DFT results

Task: estimate the r2SCAN meta-GGA result for MnP-type IrSi.
Answer: DOS near EF (about ±0.2 eV) 0.341 states/eV per atom

Task: estimate the r2SCAN meta-GGA result for Ag2In [P63/mmc].
Answer: DOS near EF (about ±0.2 eV) 0.249 states/eV per atom